Q: What does r²SCAN give for Co4HfB4 (No. 142)?
A: The volume is 9.2 Å³ per atom.